Within r2SCAN+rVV10, tricarbonyl(trimethylenemethane)ruthenium adsorbed on a full inhibitor layer of aniline (bound by aniline → aniline*; 3.3 per nm²), less one molecule per cell, on HfO₂ (amorphous, 6.7 surface F per nm²) (1.19 nm² cell) (remark: one patch of a glass that a learned potential made; the slab has a lower form) is found to have a smallest separation between an O atom of the molecule and an H atom of an inhibitor of 2.31 Å, a precursor Ru height relative to the top of the undisturbed layer (highest heavy atom) of -0.5 Å and a net molecular charge in the adsorbed state (Bader partitioning) of -0.01 e.